Computed values

1. NbW2Mo (Fm-3m): HSE06 theoretical E_g 0.00 eV
2. CsMnBr3 (P63/mmc), (10-10) surface plane, film thickness 13.1 Å: HISS (remark: not the ground state) theoretical E_g 4.86 eV
3. Ba4Mo2SO7 (C2/m): HSE06 (remark: doubtful: a missing or small moment may come from starting with too little spin, or none) theoretical E_g 0.00 eV
4. CoPt5 (Cmmm), (0 1 0) surface plane, film thickness 17.4 Å: HSE06 theoretical E_g 0.00 eV
5. PdIrTe3 (Cmc21), (1 1 0) surface plane, film thickness 8.0 Å: HSE06 theoretical E_g 0.00 eV
6. Ba3Ag7In2 (R-3m): HSE06 theoretical E_g 0.00 eV
7. Nb3Au2 (I4/mmm), (1 1 0) surface plane, film thickness 7.2 Å: HISS theoretical E_g 0.00 eV
8. LaCoNiP2, (100) film, about 8 Å thick, with Sc for the outermost La: HSE06 theoretical E_g 0.00 eV